DFT results

Calculations on Ga2AlPAs2 [I-4m2, no. 119] with PBE+D4 yield an effective mass of electrons of 0.08 m_e.
Calculations on BeHgS2 [P-4m2, no. 115] with revPBE+D3(BJ) yield an effective mass of electrons of 0.18 m_e.
Calculations on zinc-blende AlP (-0.5% biaxial strain in the (001) plane) with GGA-PBE yield an effective mass of electrons of 0.33 m_e.
Calculations on c-BAs (+3% biaxial strain in the (001) plane, other dimensions held) with r²SCAN yield an effective mass of electrons of 0.30 m_e.